r²SCAN gives a (110)-oriented surface of La5Ru2Sn (I4/mcm) (outermost layer half a plane of La4Ru2, subsurface Ru) a work function Φ of 2.6 eV.